Calculated properties

* Hf$_{3}$CN$_{2}$(10$\bar{1}$0) surface [P6$_{3}$22, No. 182], t$_{film}$ = 9.4 Å: r2SCAN density of states within about 0.2 eV of the Fermi level 0.461 states/eV per atom
* eta2-CuAl [C2/m, No. 12]: PBE density of states within about 0.2 eV of the Fermi level 0.216 states/eV per atom